Simulation summary

Within HSE06, Mn2Ru4Al3In3 in I4/mmm (on the lattice of Mn2Fe4Al3In3) is found to have a net spin moment of 0.99 μ_B/atom. Within PBEsol, Ca4RuN4 in P-1 is found to have a lowest zone-center optical phonon frequency (negative if imaginary) of 123.7 1/cm.